Simulation summary

When Sn₃Ge₂C₉ (R3m) is calculated with rev-vdW-DF2, the volume is 12.0 Å³ per atom.